DFT results

## reaction of the SiGe model cluster SiH<sub>3</sub>-GeH<sub>3</sub> with OH⁻ and N(CH<sub>3</sub>)<sub>4</sub>⁺ in water that breaks the Si–Ge bond, associative route in 1 M pre-associated etchant with 3 extra explicit solvent waters
ωB97M-V/SMD//B3LYP-D4 results
remark: this method missed its lab check; ωB97M-V's barriers for Ge and SiGe are far above those from measured etch rates
effective activation Gibbs energy at 25 °C (maximum rise above the lowest preceding minimum, reactants included): 45.9 kJ/mol
log10 of the pseudo-first-order Eyring rate constant per bond in s⁻¹ at 25 °C and 1 mol/L preassociated etchant: 4.7